First-principles data

SrCu2Zn (R-3m, no. 166) was studied in r²SCAN, where its 4d-projected local density of states at the Fermi level per eV per strontium atom equals 0.54, its 3d-projected local density of states at the Fermi level per eV per copper atom equals 0.078 and its 3d-projected local density of states at the Fermi level per eV per zinc atom equals 0.009.
Within r2SCAN+U, Cu3RuF8 (P21) is found to have a 3d-projected local density of states at the Fermi level per eV per copper atom of 0.85, a 4d-projected local density of states at the Fermi level per eV per ruthenium atom of 0.62 and a 2p-projected local density of states at the Fermi level per eV per fluorine atom of 0.059.
BaPd6Si4 (P-6m2, no. 187) was studied in r²SCAN, where its 5d-projected local density of states at the Fermi level per eV per barium atom equals 0.47, its 4d-projected local density of states at the Fermi level per eV per palladium atom equals 0.22 and its 3p-projected local density of states at the Fermi level per eV per silicon atom equals 0.35.
Ca3Ag2Ge2 (Pbcm, no. 57) was studied in r²SCAN, where its 3d-projected local density of states at the Fermi level per eV per calcium atom equals 0.12, its 4d-projected local density of states at the Fermi level per eV per silver atom equals 0.028, its 4s-projected local density of states at the Fermi level per eV per germanium atom equals 0.007 and its 4p-projected local density of states at the Fermi level per eV per germanium atom equals 0.17.
ScHf5 (Cm, no. 8) was studied in r²SCAN, where its 3d-projected local density of states at the Fermi level per eV per scandium atom equals 0.54 and its 5d-projected local density of states at the Fermi level per eV per hafnium atom equals 0.56.
MnPt2 (I41/amd, no. 141) was studied in r²SCAN, where its 3d-projected local density of states at the Fermi level per eV per manganese atom equals 0.13 and its 5d-projected local density of states at the Fermi level per eV per platinum atom equals 0.37.
Within r²SCAN, Ru3ZnAl4 (P4/mmm, no. 123) is found to have a 4d-projected local density of states at the Fermi level per eV per ruthenium atom of 0.43, a 3d-projected local density of states at the Fermi level per eV per zinc atom of 0.013 and a 3p-projected local density of states at the Fermi level per eV per aluminum atom of 0.15.
Y2NiIr2 (Immm, no. 71) was studied in r²SCAN, where its 4d-projected local density of states at the Fermi level per eV per yttrium atom equals 0.35, its 3d-projected local density of states at the Fermi level per eV per nickel atom equals 0.57 and its 5d-projected local density of states at the Fermi level per eV per iridium atom equals 0.52.
Within r2SCAN+rVV10, Sc5GeBi4 (I4/m, no. 87) is found to have a 3d-projected local density of states at the Fermi level per eV per scandium atom of 0.20, a 4s-projected local density of states at the Fermi level per eV per germanium atom of 0.002, a 4p-projected local density of states at the Fermi level per eV per germanium atom of 0.25, a 6s-projected local density of states at the Fermi level per eV per bismuth atom of 0.002 and a 6p-projected local density of states at the Fermi level per eV per bismuth atom of 0.23.
Y6GeC2S3 (C2/m) was studied in r²SCAN, where its 4d-projected local density of states at the Fermi level per eV per yttrium atom equals 0.14, its 4s-projected local density of states at the Fermi level per eV per germanium atom equals 0.001, its 4p-projected local density of states at the Fermi level per eV per germanium atom equals 0.29, its 2p-projected local density of states at the Fermi level per eV per carbon atom equals 0.018 and its 3p-projected local density of states at the Fermi level per eV per sulfur atom equals 0.014.
Within r²SCAN, Sc5MgPt6 (Immm, no. 71) is found to have a 3d-projected local density of states at the Fermi level per eV per scandium atom of 0.47 and a 5d-projected local density of states at the Fermi level per eV per platinum atom of 0.22.
Mg5Ag5Zn2 (R-3m, no. 166) was studied in r²SCAN, where its 4d-projected local density of states at the Fermi level per eV per silver atom equals 0.028 and its 3d-projected local density of states at the Fermi level per eV per zinc atom equals 0.004.
Within r²SCAN, YMg14Cu (Amm2) is found to have a 4d-projected local density of states at the Fermi level per eV per yttrium atom of 1.59 and a 3d-projected local density of states at the Fermi level per eV per copper atom of 0.078.
LaTiSi3 (P63/mmc) was studied in r²SCAN, where its 5d-projected local density of states at the Fermi level per eV per lanthanum atom equals 0.17, its 4f-projected local density of states at the Fermi level per eV per lanthanum atom equals 0.085, its 3d-projected local density of states at the Fermi level per eV per titanium atom equals 0.64 and its 3p-projected local density of states at the Fermi level per eV per silicon atom equals 0.13.
Within r²SCAN, Ca2ZnIn (Fm-3m) is found to have a 3d-projected local density of states at the Fermi level per eV per calcium atom of 0.39, a 3d-projected local density of states at the Fermi level per eV per zinc atom of 0.007, a 5s-projected local density of states at the Fermi level per eV per indium atom of 0.018 and a 5p-projected local density of states at the Fermi level per eV per indium atom of 0.82.
Within r²SCAN, SrIn (Pmma, no. 51) is found to have a 4d-projected local density of states at the Fermi level per eV per strontium atom of 0.35, a 5s-projected local density of states at the Fermi level per eV per indium atom of 0.047 and a 5p-projected local density of states at the Fermi level per eV per indium atom of 0.45.
Zr2TiNi3PdAs4 (Pm, no. 6) was studied in r²SCAN, where its 4d-projected local density of states at the Fermi level per eV per zirconium atom equals 0.27, its 3d-projected local density of states at the Fermi level per eV per titanium atom equals 0.61, its 3d-projected local density of states at the Fermi level per eV per nickel atom equals 0.20, its 4d-projected local density of states at the Fermi level per eV per palladium atom equals 0.098, its 4s-projected local density of states at the Fermi level per eV per arsenic atom equals 0.006 and its 4p-projected local density of states at the Fermi level per eV per arsenic atom equals 0.075.
ZrCu2 (I4/mmm, no. 139) was studied in r²SCAN, where its 4d-projected local density of states at the Fermi level per eV per zirconium atom equals 0.81 and its 3d-projected local density of states at the Fermi level per eV per copper atom equals 0.071.
CaIn6Bi2 (C2/m) was studied in r2SCAN+rVV10, where its 3d-projected local density of states at the Fermi level per eV per calcium atom equals 0.29, its 5s-projected local density of states at the Fermi level per eV per indium atom equals 0.095, its 5p-projected local density of states at the Fermi level per eV per indium atom equals 0.26, its 6s-projected local density of states at the Fermi level per eV per bismuth atom equals 0.035 and its 6p-projected local density of states at the Fermi level per eV per bismuth atom equals 0.38.
WPd14Cu (P4/mmm, no. 123) was studied in r²SCAN, where its 5d-projected local density of states at the Fermi level per eV per tungsten atom equals 0.77, its 4d-projected local density of states at the Fermi level per eV per palladium atom equals 0.77 and its 3d-projected local density of states at the Fermi level per eV per copper atom equals 0.20.
half-Heusler yttrium platinum bismuthide was studied in r2SCAN+rVV10, where its 4d-projected local density of states at the Fermi level per eV per yttrium atom equals 0.021, its 5d-projected local density of states at the Fermi level per eV per platinum atom equals 0.001, its 6s-projected local density of states at the Fermi level per eV per bismuth atom equals 0.00 and its 6p-projected local density of states at the Fermi level per eV per bismuth atom equals 0.006.
Within r²SCAN, Pd6Cu5Se (Immm, no. 71) is found to have a 4d-projected local density of states at the Fermi level per eV per palladium atom of 0.29, a 3d-projected local density of states at the Fermi level per eV per copper atom of 0.14 and a 4p-projected local density of states at the Fermi level per eV per selenium atom of 0.62.
Within r²SCAN, Ca2RhIn6 (P-3m1) is found to have a 3d-projected local density of states at the Fermi level per eV per calcium atom of 0.40, a 4d-projected local density of states at the Fermi level per eV per rhodium atom of 0.86, a 5s-projected local density of states at the Fermi level per eV per indium atom of 0.085 and a 5p-projected local density of states at the Fermi level per eV per indium atom of 0.38.
CoInSn4 (C2/c, no. 15) was studied in r²SCAN, where its 3d-projected local density of states at the Fermi level per eV per cobalt atom equals 0.67, its 5s-projected local density of states at the Fermi level per eV per indium atom equals 0.12, its 5p-projected local density of states at the Fermi level per eV per indium atom equals 0.22, its 5s-projected local density of states at the Fermi level per eV per tin atom equals 0.079 and its 5p-projected local density of states at the Fermi level per eV per tin atom equals 0.28.